Simulation summary

We ran r²SCAN+rVV10 on an individual aluminum atom adsorbed on the (100) surface of copper under an equibiaxial compressive strain of 1.5% and found that its energy change on exchange with a surface atom is -0.158 eV. When one adsorbed Fe atom on an Au(100) substrate is calculated with r²SCAN+rVV10, the energy change on exchange with a surface atom is -0.153 eV.